DFT results

Formula; Space group; System; Theory; Result
Ag3Ni2In; P-6m2; +2% biaxial strain in the (0001) plane; r²SCAN; "near-Fermi-level density of states (DOS, window half-width ≈ 0.2 eV) 0.583 states/eV per atom; average in-plane normal stress (+ tensile, − compressive) 2.703 GPa"
WNbO4; Cmmm; -; GGA-PBEsol; near-Fermi-level density of states (DOS, window half-width ≈ 0.2 eV) 0.475 states/eV per atom